Computed values

FeOBr [#59] / r2SCAN+U / shear elastic modulus: 20 GPa / Young's modulus E: 49 GPa
Sc₄SeS₃ [#221] / r²SCAN / shear elastic modulus: 56 GPa / Young's modulus E: 141 GPa
MgCu₃H [#221], spin-orbit: if heavy / anisotropic Eliashberg theory in r2SCAN / anisotropic Migdal–Eliashberg critical temperature T_c (r²SCAN, SOC-corrected where applicable): 49.7 K
Cu3TaTe4 [P-43m] / r2SCAN+rVV10 / D_calc: 7.13 g cm⁻³ / decomposition energy ΔE_d (compound minus competing phases): -70 meV/atom / E_coh: 4.14 eV atom⁻¹
GaAl₃N₄ [#31] / r²SCAN / shear elastic modulus: 128 GPa / Young's modulus E: 317 GPa
RuAl₆Ge₂ [#189] / r²SCAN / shear elastic modulus: 45 GPa / Young's modulus E: 117 GPa
CuGa₂F₇ [#15] / r2SCAN+D4 / shear elastic modulus: 27 GPa / Young's modulus E: 64 GPa
Ni2FeO4 [Fd-3m] / r²SCAN / total magnetic moment per atom: 0.29 Bohr magnetons per atom